Calculated properties

Crystal, Symmetry, Case, Theory, Mean outward relaxation of the nearest neighbours around the defect [Å], Maximum host-atom displacement Δr_max [Å]
Ta2CoNiSi2, R3m, "neutral Ni-on-Si antisite (next to 3 Co and 1 Ni), 24-atom cell", DFT-PBEsol, 0.092, 0.096
Sn₃Si₅, "P4̄3m, No. 215", "neutral missing Si atom (V_Si) (next to 1 Si and 3 Sn), supercell of 32 atoms", DFT-PBEsol, -0.258, 0.347
Sb₄Se₃Te₃, "P1̄, No. 2", "neutral antisite Se on the Te sublattice (Se_Te) (6-fold site), supercell of 30 atoms", PBE+D3(BJ), -0.086, 0.127
Sr₂MgMoO₆ (strontium magnesium molybdate), "I4/m, No. 87", "neutral antisite Mg on the Mo sublattice (Mg_Mo), supercell of 40 atoms", DFT-PBE, 0.075, 0.142
Zr₃Sn₃N₈, "R3̄m, No. 166", "neutral missing Zr atom (V_Zr) (6-fold site), supercell of 28 atoms", DFT (r2SCAN), 0.128, 0.132
HfZrTi₂N₄, "R3̄m, No. 166", "neutral missing Hf atom (V_Hf), supercell of 32 atoms", DFT-PBE, 0.080, 0.098
Suzuki-type Na₆MnCl₈, -, "neutral missing Cl atom (V_Cl) (6-fold site), supercell of 30 atoms", DFT-PBEsol, 0.010, 0.013
RuSeTe, Pmn21, "neutral Se-on-Ru antisite, 24-atom cell", DFT-PBE, 0.135, 0.356
NaYS₂ (sodium yttrium sulfide), "R3̄m, No. 166", "neutral antisite Na on the Y sublattice (Na_Y), supercell of 28 atoms", DFT (r2SCAN), 0.107, 0.112
TaNbC₂, "R3̄m, No. 166", "neutral missing C atom (V_C), supercell of 28 atoms", DFT-PBE, 0.102, 0.109
Y₂Hf₂O₇ (yttrium hafnate), "C2/m, No. 12", "neutral missing O atom (V_O) (4-fold site), supercell of 33 atoms", DFT-PBEsol, 0.019, 0.152
cubic barium stannate, -, "neutral missing Ba atom (V_Ba), supercell of 35 atoms", DFT-PBEsol, 0.129, 0.148
GeSi5N8, I-4, "neutral Si vacancy (site 2 of 2), 28-atom cell", DFT-PBE, 0.188, 0.228
TaNbO₅, "Pm, No. 6", "neutral missing Ta atom (V_Ta), supercell of 28 atoms", DFT-PBEsol, 0.121, 0.584
HAlSe₂, "Pnma, No. 62", "neutral missing H atom (V_H), supercell of 32 atoms", DFT-PBEsol, 0.017, 0.240
GaP (gallium phosphide), -, "neutral missing Ga atom (V_Ga), supercell of 32 atoms", DFT-PBEsol, -0.157, 0.157
TiSnSe4, P-3m1, "neutral Ti vacancy, 24-atom cell", PBE+D3(BJ), -0.094, 0.653
PtPdGe₂, "P2₁, No. 4", "neutral antisite Pt on the Ge sublattice (Pt_Ge) (7-fold site), supercell of 32 atoms", DFT-PBEsol, 0.131, 0.569
Bi₂TiWO₈, "C2, No. 5", "neutral missing Bi atom (V_Bi) (site 1 of 2), supercell of 24 atoms", DFT-PBE, 0.213, 0.462
Co₂ZrSi₂, "I4/mmm, No. 139", "neutral antisite Co on the Si sublattice (Co_Si), supercell of 25 atoms", DFT-PBEsol, -0.039, 0.060
MgCd₂Zn₅O₈, "P3m1, No. 156", "neutral antisite Mg on the Zn sublattice (Mg_Zn) (site 5 of 5), supercell of 48 atoms", DFT-PBEsol, 0.000, 0.015
LaAlTa₂O₈, "C2, No. 5", "neutral missing Ta atom (V_Ta) (6-fold site), supercell of 36 atoms", DFT (r2SCAN), 0.664, 1.614
LaYAl₂O₆, "R32, No. 155", "neutral antisite Al on the La sublattice (Al_La), supercell of 40 atoms", DFT-PBE, -0.501, 0.501
HgZnSeTe, "R3m, No. 160", "neutral antisite Te on the Zn sublattice (Te_Zn), supercell of 28 atoms", DFT-PBEsol, 0.227, 0.679
InGaP₂, "P3m1, No. 156", "neutral antisite Ga on the In sublattice (Ga_In) (site 3 of 3), supercell of 36 atoms", DFT-PBE, -0.140, 0.151
Nb2S3Se, P-6m2, "neutral S vacancy (site 1 of 3), 36-atom cell", PBE+D3(BJ), 0.209, 0.530
Hf₃ZrO₈, "I4̄2m, No. 121", "neutral antisite Zr on the Hf sublattice (Zr_Hf) (4-fold site), supercell of 24 atoms", DFT (r2SCAN), 0.023, 0.023
Hf3Si3N8, R3, "neutral Si-on-Hf antisite, 28-atom cell", DFT-PBEsol, -0.219, 0.360
TaW₃S₇Se, "P3m1, No. 156", "neutral missing S atom (V_S) (site 2 of 7), supercell of 36 atoms", PBE+D3(BJ), -0.022, 0.038
TiSnS3Se, P3m1, "neutral Se vacancy, 24-atom cell", PBE+D3(BJ), -0.055, 0.608
Mg5ZnS6, Cmmm, "neutral S vacancy (site 2 of 4), 24-atom cell", DFT-PBEsol, -0.068, 1.097
HgInAlTe₄, "I4̄, No. 82", "neutral antisite Te on the In sublattice (Te_In), supercell of 35 atoms", DFT-PBEsol, 0.204, 0.300